crystal & case & functional & remark & result \\
\hline
AlCl3 adsorbed on the fluorinated m-HfO2(-111) surface with a surface F density of 18.3 nm⁻² & molecularly adsorbed at 0.76 per nm² & ωB97M-V//r2SCAN+rVV10 & not checked against measurements; the surface is metastable, as it has a lower form; a bond of the surface opens & adsorption energy (against half a free Al2Cl6 molecule) -0.99 eV \\
the gas-phase reaction GeEtCl3 → GeCl3 + Et & - & PBE0-D3(BJ) & - & Ge-C distance to the leaving ligand in the reactant 1.931 Å; total Wiberg-Mayer bond order to the leaving ligand 0.88; relaxed force constant of the bond that breaks 261 N/m; Bader charge on the leaving ligand in the reactant -0.21 e; electronic dissociation energy to unrelaxed fragments 347 kJ/mol \\
wurtzite ZnO alloyed with Mg at 66.7% of the cation sites & film orientation (0001), +2% biaxial strain, Mg$_{32}$Zn$_{16}$O$_{48}$ simulation cell, one quasi-random structure & DFT-PBEsol & not checked against measurements & electromechanical coupling kt² 39.5 % \\
vapor-phase conversion of ScBr$_{3}$ and Zn(C$_{2}$H$_{5}$)$_{2}$ into Sc(C$_{2}$H$_{5}$)Br$_{2}$ and Zn(C$_{2}$H$_{5}$)Br by exchange of ligands & - & r2SCAN-D4//ωB97X-D3(BJ) & not checked against measurements & reaction enthalpy at 298 K 18.8 kJ/mol \\
polar-face SiO$_{2}$/4H-SiC structure with one Si atom near the interface replaced by C & 0.8 Å into the 4H-SiC from interface 1, the Si face, (0001), of 4H-SiC against SiO2, at a site bonded to 3 C + 1 O & DFT-HSE06 & one site in one model; a metastable level; this method missed its lab check; includes rebonding & vertical level above valence band of 4H-SiC (charge -1 to 0) 1.19 eV; relaxation energy after the vertical transition (charge -1 to 0) 1.81 eV; mass-weighted displacement ΔQ between the charge states (0/-1) 10.7 amu^½ Å \\
2-atom platinum cluster on the (111) surface of aluminum & most favorable adsorption geometry found, cluster unreacted with the surface & r2SCAN+rVV10 & this method missed its lab check & binding energy per atom against isolated adatoms (positive if bound) 0.06 eV; energy to detach one atom as an isolated adatom 0.12 eV; energy per atom relative to the bulk metal -0.37 eV; binding energy per atom against free atoms (positive if bound) 6.48 eV \\
gas-phase dissociation HfCl3(OEt) → HfCl3 + OEt & - & PBE0-D3(BJ)//ωB97X-D3(BJ) & not checked against measurements; a structure keeps a stray imaginary mode & bond dissociation energy at 0 K 5.18 eV \\
4H-SiC & C-site Li, Wyckoff 2a site, 4-fold coordinated by Si, mean neighbour distance 1.89 Å & DFT-HSE06 & - & distance from the Li atom to its nearest neighbour, C (charge +3) 1.93 Å; displacement of the Li atom from the lattice site (charge +3) 1.70 Å; distance from the Li atom to its nearest neighbour, C (charge +2) 1.92 Å; displacement of the Li atom from the lattice site (charge +2) 1.73 Å; distance from the Li atom to its nearest neighbour, C (charge +1) 1.89 Å; displacement of the Li atom from the lattice site (charge +1) 1.77 Å \\